Calculated properties

formula & symmetry & case & theory & remark & CBM effective mass [m_e] \\
\hline
PuBr3-type NdBr$_{3}$ & - & isolated sheet, 1 layer & mTASK & doubtful & 3.33 \\
Ta$_{2}$BaO$_{6}$ & P$\bar{3}$1m & - & DFT (r2SCAN) & doubtful & 2.24 \\